Crystal, Space group, Case, expt., Method, Remark, Result
HfTi2N3, P-3m1, -1.5% strain applied along the [0001] axis, -, r²SCAN, -, electronic DOS in a window of about ±0.2 eV centered on the Fermi energy 0.333 states/eV per atom
TaNBr, Cmmm, pressure: 4 GPa, -, SevenNet-0 (machine-learned potential), -, atomic volume 16.4 Å³/atom
InGaAsSb, P3m1, -, -, GGA-PBEsol, -, lattice parameter along the a axis 4.298 angstrom; cell length c 7.087 angstrom; volumetric mass density 5.582 g/cc; mean nearest-neighbour (NN) spacing 2.552 angstrom; smallest first-neighbour distance of antimony 2.641 angstrom; maximum distance from Sb to its first-shell neighbors 2.825 angstrom
CoPdPt2Ge2Si2, I4mm, (001) in-plane biaxial strain of +1%, -, revPBE, -, electronic DOS in a window of about ±0.2 eV centered on the Fermi energy 0.236 states/eV per atom; strain energy 2.046 meV atom⁻¹; average in-plane stress (tensile positive) 2.167 GPa
HfMoN2, P-6m2, -, -, SCAN, -, atomic volume 10.6 Å³/atom
Ge3SiO8, P2/m, +2% biaxial strain in the (100) plane, -, r²SCAN, -, reciprocal of the direction-averaged inverse hole effective mass 1.393 m₀; strain energy 10.14 meV atom⁻¹; average in-plane stress (tensile positive) 9.369 GPa
InAlAsSb, Pmm2, on the lattice of GaAlAsSb, -, GGA-PBE, -, calculated band gap 0.48 eV
Ti2TaNbN4, P2/m, +2.4% shear strain between [001] and [010], -, DFT-LDA, -, electronic DOS in a window of about ±0.2 eV centered on the Fermi energy 0.438 states/eV per atom
La2ZnTiO6, Fm-3m, -, -, GGA-PBEsol, -, E_f -2.98 eV/atom
ordered In0.75Ga0.25Sb, R3m, -, -, r²SCAN, -, atomic volume 33.7 Å³/atom
Ta2NbCo9, P-3m1, -1% biaxial strain in the (10-10) plane, -, GGA-PBE, -, atomic volume 11.8 Å³/atom
PbF2, P41212, -, PbF2 (phase not stated): band gap = 5.8 eV (300 K), HSE06@PBE, -, calculated band gap 5.45 eV
cubic ScN, -, -, Debye temperature = 721 K, GGA-PBE, -, ν_H 0.189; polycrystalline longitudinal elastic wave velocity v_l 9.840 km s⁻¹; transverse elastic wave velocity in the polycrystal 6.093 km s⁻¹; Debye characteristic temperature from elastic data 887.9 K
ordered Mg0.375Cd0.25Zn0.375Se, Cmm2, -, -, r²SCAN, -, lattice parameter along the a axis 8.305 angstrom; lattice constant b 8.307 angstrom; cell length c 11.81 angstrom; volumetric mass density 4.589 g/cc; mean nearest-neighbour (NN) spacing 2.521 angstrom
ordered K0.5Na0.5LiSe, P4mm, (001) in-plane biaxial strain of +1%, -, GW (G₀W₀@PBE), -, calculated lowest direct band-gap energy E_dir 3.644 eV
anatase TiO2, I4_1/amd, "ε_biax = +2.4% in the (001) plane, all other strains zero", "unstrained TiO2 (anatase, I41/amd): electron mass = 1 m_e (approximate)", GGA-PBE, -, CBM effective mass 0.63 m₀
ordered Pb2ZnSe0.5Te2.5, Pm, "ε_biax = -2.4% in the (010) plane, all other strains zero", -, GGA-PBE, -, strain energy 6.589 meV atom⁻¹; average in-plane stress (tensile positive) -1.295 GPa
TaVC2, P3m1, -, -, PET-OMat-S (machine-learned potential), -, lowest zone-centre optic mode frequency (negative when imaginary) 57.06 cm⁻¹
Ge3SO6, P2_1/m, -, -, rev-vdW-DF2, -, volumetric mass density 4.101 g/cc; mean nearest-neighbour (NN) spacing 1.724 angstrom; lattice parameter along the a axis 6.675 angstrom; lattice constant b 5.478 angstrom; cell length c 8.009 angstrom; β (conventional cell) 106.9 deg
ordered Pb2AlTa0.5Nb0.5O6, I4/mmm, in the Ba4Al2TaNbO12 lattice, -, GGA-PBE, -, arithmetic mean of the Voigt and Reuss shear moduli 83.96 GPa; isotropic Young's modulus in the Voigt–Reuss–Hill (VRH) scheme 209.4 GPa; elastic tensor component C11 271.3 GPa; elastic tensor component C12 76.55 GPa; elastic tensor component C13 91.22 GPa; elastic tensor component C33 192.9 GPa
SrPtAs, P6_3/mmc, -, -, r²SCAN, -, electronic DOS in a window of about ±0.2 eV centered on the Fermi energy 0.578 states/eV per atom
ordered Sn0.5Si0.5O2, Pc, +1% strain applied along the [010] axis, -, GGA-PBEsol, -, maximum distance from Sn to its first-shell neighbors 1.946 angstrom; average Poisson strain -0.166 %
stannite Cu2HgSiTe4, I-42m, -, -, GGA-PBE, -, atomic volume 29.0 Å³/atom
SnGeO4, Pmmm, -, -, rSCAN, -, CBM effective mass 0.19 m₀
Ti3In2Ga3, P-6m2, -, -, DFT-LDA, -, E_f -0.26 eV/atom
HfMo2N3, P-6m2, (10-10) in-plane biaxial strain of -1.5%, -, GGA-PBE, -, atomic volume 10.5 Å³/atom
Hf2Ti2C3N, R-3m, (0001) in-plane biaxial strain of -1%, -, GGA-PBEsol, -, lattice parameter along the a axis 3.116 angstrom; cell length c 30.66 angstrom; volumetric mass density 9.713 g/cc; mean nearest-neighbour (NN) spacing 2.194 angstrom; smallest first-neighbour distance of hafnium 2.203 angstrom; maximum distance from Hf to its first-shell neighbors 2.269 angstrom
ordered Si0.625Ge0.375, P-43m, -2.25% strain applied along the [110] axis, -, GGA-PBEsol, -, strain energy 5.098 meV atom⁻¹; applied uniaxial stress (σ > 0 for tension) -3.462 GPa
BiGaN2, P4/mmm, -, -, r²SCAN, -, electronic DOS in a window of about ±0.2 eV centered on the Fermi energy 0.227 states/eV per atom; ⟨v_F⟩ 8.435 10⁵ m/s
NaBiCl4, -, "2D form, both in-plane lattice constants changed by +4%", -, LAK, -, calculated lowest direct band-gap energy E_dir 3.449 eV
Ba3PbMn4O12, P-3m1, -, -, HSE, not the ground state, calculated band gap 1.95 eV
zinc-blende HgSe, -, (111) in-plane biaxial strain of -1.2%, -, r²SCAN, -, strain energy 2.103 meV atom⁻¹; average in-plane stress (tensile positive) -0.959 GPa